Calculated properties

* gaseous LaCl3(CO), name: carbonyltrichlorolanthanum: G0W0@ωB97X-D3(BJ)//ωB97X-D3(BJ) (remark: not checked against measurements) vertical ionization energy from occupied level 7 (counted from the HOMO, degenerate levels as one) 23.1 eV, vertical ionization energy from occupied level 8 (counted from the HOMO, degenerate levels as one) 23.7 eV, vertical ionization energy from occupied level 9 (counted from the HOMO, degenerate levels as one) 27.1 eV, vertical ionization energy from occupied level 10 (counted from the HOMO, degenerate levels as one) 27.3 eV, vertical ionization energy from occupied level 11 (counted from the HOMO, degenerate levels as one) 37.2 eV
* monoclinic HfO2 (space group P21/c), Ti on Hf's site next to interstitial Li, charge 0, spin 1/2, about C1 symmetry, nucleus: Ti with 7 O at 2.02 to 2.41 Å and 1 Li at 2.31 Å, part of the defect and with the most spin: HSE06 hybrid DFT (remark: not checked against measurements) ⁴⁷Ti quadrupolar coupling constant -55.4 MHz, quadrupolar asymmetry parameter η_Q 0.64
* monoclinic ZrO2 (space group P21/c), Sr on Zr's site next to Ta on Zr's site, charge -1: r2SCAN meta-GGA O Bader charge (one atom, 3.2 Å from the defect center) -1.34 e, O Bader charge (one atom, 3.3 Å from the defect center) -1.36 e, O Bader charge (one atom, 3.4 Å from the defect center) -1.33 e, O Bader charge (one atom, 3.6 Å from the defect center) -1.35 e, Zr Bader charge (one atom, 3.7 Å from the defect center) 2.63 e, O Bader charge (one atom, 3.8 Å from the defect center) -1.34 e
* zinc oxide, H-N pair (H_i–N_O), μ_tot(q = +1) = 1 μB, μ_tot(q = 0) = 0 μB, q = +1 in a metastable atomic configuration: DD-r²SCAN (remark: from an extrapolated curve; such values missed their lab check) reorganisation energy λ for q = +1, starting at the q = 0 equilibrium geometry 0.92 eV
* MgZnSe2 (space group P-4m2, tetragonal), substitutional As impurity at the Se site, chemically ordered alloy: DD-RSH-CAM (remark: this method missed its lab check on levels) ZPL (e⁻ capture at q = 0) 2.12 eV, reorganisation energy λ for electron capture by a centre of charge 0 0.59 eV, mean phonon energy ħω for electron capture at q = 0 30 meV, lower bound to the Huang-Rhys S factor for electron capture at a centre in charge state 0 19.8, classical ΔE_b for nonradiative electron capture at charge 0 0.99 eV, emission maximum assuming radiative electron capture by a center of charge 0 1.53 eV
* hydrogen-terminated Ge(001)-2×1 surface, reaction GeH3SiH3(g) + H* → GeH3* + SiH4(g) (exchange with a surface group; the two bonds swap partners) at a surface Sn atom next to Ge, 2.56 nm² surface cell: RPBE//r²SCAN+rVV10 (remark: not checked against measurements) energy barrier measured from the adsorbed state 1.38 eV, E_TS relative to separated reactants 1.72 eV, energetic span of the reaction path, desorption included (largest rise from any state to a later one) 1.72 eV
* hexagonal lanthanum oxide (space group P-3m1, trigonal), substitutional vanadium impurity at the La site, spin-polarized, total moment 1 μB at charge state +1 and 2 μB at charge state 0: DD-r²SCAN E(+1/0) - E_VBM 3.27 eV, E_CBM - E(+1/0) 2.76 eV
* lone Ag adatom on bare anatase TiO2(101): transition-state theory on HSE06//r²SCAN+rVV10 with r²SCAN+rVV10's prefactor (remark: the same calculation in r2SCAN+rVV10 missed its lab check on barriers; the program warned about an electronic state) hopping rate per path in the easiest direction at 25 °C 3.9e+07 s⁻¹, hopping rate per path in the easiest direction at 100 °C 4.7e+08 s⁻¹, hopping rate per path in the easiest direction at 250 °C 7.9e+09 s⁻¹, hopping rate per path in the easiest direction at 400 °C 3.8e+10 s⁻¹
* a-SiO2/a-InGaZnO4 stack (model 2), O atom (bonded to 1 H at 0.97 Å, 2 In at 2.14 to 2.20 Å and 1 Zn at 2.21 Å; bonded to the added H; 0.6 Å into the amorphous InGaZnO4 from the interface) at a Ga vacancy with added H (charge -2; 1.1 Å into the amorphous InGaZnO4 from the interface) in a stack: HSE06 ΔSCF (remark: atoms' shifts narrowly missed their lab check; one small model of the interface; includes a wider rearrangement of the stack; atoms move off their sites) O 1s binding energy shift with respect to the same atom without the defect 0.85 eV
* Ga-Zn-O in the amorphous phase (Ga:Zn at. ratio 5:1), Ga atom (bonded to 4 O at 1.83 to 1.87 Å) (the higher in coupling of 2 such), quenched, defect-free, sample ID 8: r²SCAN with semicore states (remark: such values missed their lab check; a learned potential made the glass) ⁷¹Ga QCC (C_Q) 21.0 MHz
* gas-phase oxidative-addition pathway from Ni(PF3)3 + CH4 to NiH(CH3)(PF3)3: PW6B95-D3(BJ) on a saddle from the learned potential OrbMol-v2 (remark: not checked against measurements; DFT didn't confirm this saddle) electronic energy change from the separated reactants to the transition structure on the singlet potential energy surface 128.5 kJ mol⁻¹
* orthorhombic Hf0.5Zr0.5O2(100) on amorphous SiO2, O atom (bonded to 1 Si at 1.58 Å and 1 Hf at 2.06 Å with an angle of 99°; 6.6 Å from the defect's centre; 0.6 Å into the amorphous SiO2 from the interface) at an O vacancy with added H (charge +1; 0.4 Å into the orthorhombic Hf0.5Zr0.5O2 from the interface) in a stack: PBEsol ΔSCF on HSE06 geometries (remark: atoms' shifts narrowly missed their lab check; one small model of the interface; the alloy is an ordered stand-in; includes a wider rearrangement of the stack; includes this model's interface dipole) O 1s core-level shift vs. the average line in pristine orthorhombic Hf0.5Zr0.5O2 -0.06 eV, initial-state component of the O 1s BE shift with respect to the mean line in undefected orthorhombic Hf0.5Zr0.5O2 -0.81 eV, final-state term of ΔE_B(O 1s) relative to the mean E_B inside defect-free orthorhombic Hf0.5Zr0.5O2 0.75 eV
* zinc selenide, substitutional Sb impurity at the Zn site, defect charge +1, concentration 1e20 cm⁻³, carrier-phonon scattering not included: HSE06 (partly with r²SCAN force constants) + T-matrix and Boltzmann transport (remark: the same calculation in r2SCAN missed its lab check on dopants that give free carriers; the defect's scattering is probably a little low; from a small supercell, whose images affect the defect strongly) average inverse relaxation time for phonon-defect scattering at 0.5 THz (force-constant change ΔK only) 1.3 ns⁻¹, average inverse relaxation time for phonon-defect scattering at 1 THz (force-constant change ΔK only) 140 ns⁻¹, average inverse relaxation time for phonon-defect scattering at 1.5 THz (force-constant change ΔK only) 83 ns⁻¹, average inverse relaxation time for phonon-defect scattering at 2 THz (force-constant change ΔK only) 57 ns⁻¹, average inverse relaxation time for phonon-defect scattering at 3 THz (force-constant change ΔK only) 30 ns⁻¹
* hydroxylated bixbyite In2O3(111) substrate with 3.4 × 10¹⁴ bridging OH groups/cm², surface O atom (bonded to In, and to Si of the adsorbate; 0.6 Å above the adsorbate-free surface's top heavy atom) beside the adsorbed product of the step O-H* + SiH2(NEt2)2 → O-SiH2(NEt2)* + HNEt2, surface coverage 0.56 nm⁻²: HSE06 ΔSCF on r²SCAN+rVV10 geometries (remark: its lab check passed, but had no case like this; the product may have lower forms) BE(O 1s) relative to E_vac of the surface prior to adsorption (single-line experimental calibration) 534.50 eV, O 1s BE shift from the substrate signal 0.68 eV
* monoclinic HfO2 of space group P21/c doped with Sc at a 6.25% cation-site fraction and H at a 3.12% anion-site fraction, fully relaxed Hf30Sc2O62H2 supercell, one special quasi-random structure: DFT-LDA (remark: not checked against measurements) calculated energy band gap (counting any defect levels) 4.03 eV
* amorphous In-Ga-Zn-O (In:Ga:Zn = 1:4:1), In atom (with a share of the trapped electrons; neighbours O at 2.11, 2.17, 2.24, 2.46 and 2.46 Å; nearest metal Ga at 2.56 Å; 2.75 Å from the defect) at interstitial H (charge -1; as a hydroxyl; nearest metals In at 2.4 Å, Ga at 2.5 Å, Ga at 2.7 Å, In at 2.8 Å and In at 2.8 Å): HSE06 on r²SCAN geometries (remark: such values missed their lab check, which had only other elements; a learned potential made the glass; metals trap two of the electrons, and in HSE06 such forms are almost never as stable as charge +1; includes a lasting rearrangement of the glass) QCC C_Q for In-115 -334 MHz, η_Q 0.53